LuCuO3 (lutetium copper oxide) in Pna21, (011) surface, same facet, different termination by r2SCAN+U (remark: may be polar) → specific surface energy 1.07 J m-2
K5Ag6TbCu2F32 in C2, (101) surface by r2SCAN (remark: may be polar) → specific surface energy 0.29 J m-2
NaBaTaReO6(112) surface in P4/nmm by r2SCAN → specific surface energy 1.16 J m-2
Zr4PtSi4 (zirconium platinum silicide) in P21/c, (11-1) surface by r2SCAN → specific surface energy 1.66 J m-2
YNb2O6 in Pnma, (110) surface by r2SCAN → specific surface energy 1.15 J m-2
ScNi4S2 (scandium nickel sulfide) in P42/mnm, (111) surface, spin-unpolarized by r2SCAN → specific surface energy 1.05 J m-2
MgBe8C3N2(01-13) surface in P-3m1 by r2SCAN → specific surface energy 1.66 J m-2
BaMnO2 (barium manganese oxide) in Imma, (211) surface by r2SCAN (remark: may be polar) → specific surface energy 0.76 J m-2
orthorhombic MnGeN2(100) surface by r2SCAN → specific surface energy 1.67 J m-2
La-Pd compound LaPd5 in P6/mmm, (11-21) surface by r2SCAN → specific surface energy 1.40 J m-2
PdAs2O6 in P-31m, (10-10) surface by r2SCAN → specific surface energy 1.22 J m-2
K3SiTe3(11-1) surface in C2/m by r2SCAN → specific surface energy 0.27 J m-2
ScMgCF(0001) surface in P63mc by r2SCAN (remark: may be polar) → specific surface energy 0.95 J m-2
Ta9Ir2Cu in P-3c1, (11-22) surface by r2SCAN → specific surface energy 3.00 J m-2
Mn5FeGe3 (manganese iron germanide) in P63/mcm, (10-10) surface by r2SCAN → specific surface energy 1.07 J m-2
NO2(01-15) surface in R-3 by r2SCAN+rVV10 (remark: perhaps lowered by a distortion) → specific surface energy 0.10 J m-2
Li2SiO3(10-1) surface in C2/m by r2SCAN → specific surface energy 0.84 J m-2
Hf7Ta7O12H10(106) surface in P-4m2 by r2SCAN+rVV10 → specific surface energy 1.67 J m-2
CaCuN (calcium copper nitride) in P42/mmc, (101) surface by r2SCAN → specific surface energy 1.26 J m-2
Cr2GeC MAX phase(0001) surface in P63/mmc by r2SCAN → specific surface energy 1.78 J m-2
SrNdCrRuO6(112) surface in P21 by r2SCAN → specific surface energy 1.48 J m-2
V8WGe (vanadium tungsten germanide) in I41/a, (130) surface by r2SCAN → specific surface energy 2.83 J m-2
MoMnC (molybdenum manganese carbide) in P2/m, (101) surface by r2SCAN → specific surface energy 2.10 J m-2
W2MnB2 (tungsten manganese boride) in P4/mbm, (100) surface by r2SCAN → specific surface energy 3.27 J m-2